crystal, space group, system, method, density of states N(E) averaged over approximately EF ± 0.4 eV [states/eV per atom]
TaSiC₂, Cm, "Ga on the Si site (site 1 of 2), 1-in-12 replacement", DFT (r2SCAN), 0.290